Calculated properties

formula; space group; method; result
CuMg2WO6; P21/c; r²SCAN shifted to the HSE06 gap; "refractive index at long wavelengths 2.14; electronic permittivity 4.60; refractive index at 589 nm 2.23; birefringence at long wavelengths 0.176; birefringence at 589 nm 0.223; Abbe number 16"
Tl6MnCl8; Fm-3m; r²SCAN+U+rVV10 shifted to the HSE06 gap; "refractive index at long wavelengths 1.97; electronic permittivity 3.88; refractive index at 589 nm 2.05; Abbe number 17; onset of direct absorption at 1 per μm 3.41 eV; theoretical onset above band gap 0.19 eV"
SrCaO2; I41/amd; r²SCAN shifted to the HSE06 gap; "refractive index at long wavelengths 1.82; electronic permittivity 3.32; refractive index at 589 nm 1.85; birefringence at long wavelengths 0.001; birefringence at 589 nm 0.001; Abbe number 39"
C3H4ON2S; #2; r²SCAN+rVV10 shifted to the HSE06 gap; "refractive index at long wavelengths 1.86; electronic permittivity 3.47; refractive index at 589 nm 1.92; birefringence at long wavelengths 0.527; birefringence at 589 nm 0.609; Abbe number 19"
YCe2K3O6; #12; r²SCAN+U shifted to the HSE06 gap; "refractive index at long wavelengths 1.82; electronic permittivity 3.33; refractive index at 589 nm 1.86; birefringence at long wavelengths 0.081; birefringence at 589 nm 0.085; Abbe number 25"
K2Sc2ZrS6; C2/m; r²SCAN+rVV10 shifted to the HSE06 gap; "refractive index at long wavelengths 2.34; electronic permittivity 5.47; refractive index at 589 nm 2.52; birefringence at long wavelengths 0.224; birefringence at 589 nm 0.318; onset of direct absorption at 1 per μm 3.20 eV"
Na2InPuBr8; P2/m; r²SCAN+rVV10 shifted to the HSE06 gap; "refractive index at long wavelengths 1.81; electronic permittivity 3.28; refractive index at 589 nm 1.85; birefringence at long wavelengths 0.072; birefringence at 589 nm 0.081; Abbe number 29"
FeCa2TeO6; #2; r²SCAN+U shifted to the HSE06 gap; "refractive index at long wavelengths 1.97; electronic permittivity 3.86; refractive index at 589 nm 2.02; birefringence at long wavelengths 0.025; birefringence at 589 nm 0.033; onset of direct absorption at 1 per μm 3.28 eV"
PuTl2NaI6; #146; r²SCAN+rVV10 shifted to the HSE06 gap; "refractive index at long wavelengths 1.98; electronic permittivity 3.93; refractive index at 589 nm 2.04; birefringence at long wavelengths 0.040; birefringence at 589 nm 0.045; Abbe number 21"
Mn3MgCl8; #166; r²SCAN+U+rVV10 shifted to the HSE06 gap; "refractive index at long wavelengths 1.79; electronic permittivity 3.20; refractive index at 589 nm 1.82; birefringence at long wavelengths 0.041; birefringence at 589 nm 0.044; Abbe number 43"
rhombohedral BiAlO3; R3c; r²SCAN shifted to the HSE06 gap; "refractive index at long wavelengths 2.29; electronic permittivity 5.23; refractive index at 589 nm 2.36; birefringence at long wavelengths 0.046; birefringence at 589 nm 0.060; Abbe number 23"
Ag2KF4; #15; r²SCAN shifted to the HSE06 gap; "refractive index at long wavelengths 1.94; electronic permittivity 3.75; birefringence at long wavelengths 0.412; birefringence at 589 nm 0.582; onset of direct absorption at 1 per μm 1.72 eV; theoretical onset above band gap 0.01 eV"
InBaBrCl2; #11; r²SCAN+rVV10 shifted to the HSE06 gap; "refractive index at long wavelengths 1.95; electronic permittivity 3.81; refractive index at 589 nm 2.03; birefringence at long wavelengths 0.030; birefringence at 589 nm 0.040; Abbe number 17"
MgTl2Te2; #72; r²SCAN shifted to the HSE06 gap with spin–orbit coupling; "refractive index at long wavelengths 3.23; electronic permittivity 10.4; refractive index at 589 nm 4.13; birefringence at long wavelengths 0.264; birefringence at 589 nm 0.384; onset of direct absorption at 1 per μm 1.51 eV"
Ba2Ge; Pnma; r²SCAN shifted to the HSE06 gap; "refractive index at long wavelengths 4.11; electronic permittivity 16.9; refractive index at 589 nm 3.46; birefringence at long wavelengths 0.105; birefringence at 589 nm 0.229; onset of direct absorption at 1 per μm 0.39 eV"
Er2Ba3O5F2; #139; r²SCAN shifted to the HSE06 gap; "refractive index at long wavelengths 1.82; electronic permittivity 3.33; refractive index at 589 nm 1.85; birefringence at long wavelengths 0.013; birefringence at 589 nm 0.014; Abbe number 42"